formula  symmetry  case  functional  electronic density of states near the Fermi level (within about 0.4 eV) [states/eV per atom]
L12 Ag₃In  -  Ge-on-Ag substitution, 1 in every 24 substituted  r2SCAN-L  0.324
Bi1 In2 Mg1  P4/mmm  neutral Bi antisite on the In site, 32-atom supercell  LDA  0.432